Simulation summary

Crystal	Symmetry	Theory	Remark	Net moment [μB per atom]
GaHg2CuTe4	I-4, #82	r2SCAN+rVV10	-	0.00
BaGeSe2	Cc, #9	r2SCAN+rVV10	-	0.00
Al2GaAs3	Cc, #9	HSE	-	0.00
C14 Os2Sc	-	r²SCAN	-	0.00
NiTa2O6	P42/mnm	r2SCAN+U	-	0.00
KZnAl2P3	Ama2	r²SCAN	-	0.00
AgYO2	P2/c, #13	HSE	-	0.00
CdSb2	I4122, #98	r2SCANh	-	0.00
CaAg2O2Br2	C2/m, #12	r2SCAN+rVV10	-	0.00
MgAs2P2	P41212	r2SCAN+rVV10	-	0.00
CaCu6O8	Fm-3m	r²SCAN	the magnetic order is undecided	0.13
Al4Be16Rh3Ni	P-43m, #215	r²SCAN	-	0.00
GaAuMg4Si	P4/mmm, #123	r²SCAN	-	0.00
Al2VO4	Imma	r2SCAN+U	-	0.00
In2KCsSb8	C2, #5	r2SCAN+rVV10	-	0.00
HfCl2 (hafnium(II) chloride)	P63/mmc, #194	HSE06+D3	-	0.00